Simulation summary

Ag3TlZrS4 (P-43m), -1% biaxial strain in the (001) plane
functional: DD-PBE0
theoretical band gap: 3.0 eV

YGa3 intermetallic (No. 221)
functional: r2SCAN
lowest optical phonon at the zone centre (negative if imaginary): 76.77 cm⁻¹

C14H20MnN2O10 (No. 2)
functional: rVV10
energy of formation: -0.6 eV/atom

La2FeO4 (lanthanum iron oxide) (No. 69)
functional: r2SCAN
density: 6.928 g/cm³
mean distance to the nearest neighbour: 2.146 Å
lattice constant a: 5.433 Å
lattice constant b: 5.435 Å
lattice constant c: 12.91 Å
mean distance from the Fe site to its 4 nearest neighbours: 1.921 Å

1T-TiSe2
functional: r2SCAN+rVV10
energy of formation: -1.3 eV/atom

NiTi (P31m), -2% uniaxial strain along [0001]
functional: PBEsol
net moment: 0.0 μB/atom

La3ScBiSb3 (lanthanum scandium bismuth antimonide) (No. 38)
functional: LAK
density of states within about 0.2 eV of the Fermi level: 0.106 states/eV per atom

NbW5Mo2 intermetallic (No. 123)
functional: HSE06
remark: doubtful: it includes the strain energy of another functional's geometry
energy relative to the I4/mmm order: 0.368 meV/atom